First-principles data

r²SCAN run on Tl2PdF6 in Fm-3m finished: high-frequency dielectric constant ε∞ (r2SCAN) = 2.98
r2SCAN+D4 run on NSe2Br3 in C2 finished: volume per atom = 28.9 Å^3/atom
r²SCAN run on CeRe3C2 in P6/mmm finished: computed Eg = 0.00 eV
DD-r2SCANH with spin-orbit coupling run on K2NiF4-type Rb2MgF4 in I4/mmm finished: DD-r2SCANH minimum direct gap minus fundamental gap = 0.09 eV